- AlGaInSb₂As (No. 5): revPBE+D3(BJ) (remark: doubtful: it includes the strain energy of another functional's geometry) enthalpy of mixing ΔH_mix from the Imm2 end members InGaAlSb₃ and InGaAlAs₃ 12.98 meV/atom